Calculated properties

- a shorted capacitor of polar (Pca21) HfO2 (111) between Ru(0001) electrodes, 10 cation planes thick, hcp Ru strained to fit the film, abrupt single-domain model, polarization counted from cubic fluorite: r²SCAN+rVV10 (remark: the same calculation in HSE06 missed its lab check) electron injection barrier at the electrode from which the polarization points away 2.06 eV, φBn at the interface where P points from the film into the electrode 2.36 eV, hole Schottky barrier height with polarization pointing away from the interface 2.89 eV, hole Schottky barrier height with polarization pointing toward the interface 2.59 eV